Calculated properties

With HSE06 on r2SCAN geometries, we obtain for an O atom (bonded to 1 In, 1 Ga and 1 Zn; 2.87 Å from the defect) at interstitial H (charge -1; as a hydroxyl; nearest metals Ga at 2.4 Å, In at 2.7 Å, Ga at 2.7 Å, In at 2.9 Å and Ga at 3.2 Å) in amorphous InGaZnO4 (cooled at 3 K/ps) (remark: such values missed their lab check; a learned potential made the glass; it may ionize in a larger cell; metals trap two of the electrons, and in HSE06 such forms are almost never as stable as charge +1) a quadrupole coupling C_Q of ¹⁷O of 5.43 MHz.